Task: estimate the HSE06+D3 result for C6HCl2N3O6 [C2].
Answer: avg. 1NN shell distance (Cl site) 1.685 Å